DFT results

| Crystal | Symmetry | System | Functional | P-wave modulus M at small strain [GPa] |
|---|---|---|---|---|
| cubic AlAs | No. 216 | uniaxial deformation normal to the (100) planes, Poisson effect suppressed | r2SCAN | 117 |